DFT results

compound; symmetry; case; theory; result
Ca2Mo3O8; P-1; -; r2SCAN+U+rVV10; net magnetic moment μ 0.15 μ_B/atom
ordered MgSe0.75S0.25; R3m; Sb_Se defect; the study of a defect (r2SCAN+rVV10, against HSE06's band edges); ΔEf of the defect at midgap under optimal growth conditions for its formation 1.63 eV
Rh3Cd2Sn(010) surface; Cmmm; -; RPBE; "energy of oxygen adsorption with the revised Perdew–Burke–Ernzerhof (RPBE) functional 1.38 eV; CO adsorption energy (RPBE) -1.65 eV; RPBE ΔΔE_ads (O − CO) 3.023 eV"
Sc4Sb3Te; Cmmm; -; r²SCAN; V/N 25.4 Å³ per atom
Zn3Te2Se; Cc; -; HSE06; ΔEf -0.69 eV/atom
vanadium(IV) telluride; P-3m1; -; r2SCAN+rVV10; net magnetic moment μ 0.00 μ_B/atom
Th4Ge3N2; C2/m; (31-1) surface; r2SCAN+rVV10; surface formation energy 1.12 J/m2
SrMg3In2; P6/mmm; -; r2SCAN+rVV10; ΔEf -0.25 eV/atom
Hf2GaN; P63/mmc; -; HSE06; computed band gap 0.00 eV
Sc4Si2N; I4/mmm; -; r²SCAN; V/N 18.1 Å³ per atom
La3Si2O; P-1; (100) surface; r2SCAN+rVV10; surface formation energy 0.90 J/m2
LaHgGa(10-12) surface; P6_3mc; -; r²SCAN; surface formation energy 0.94 J/m2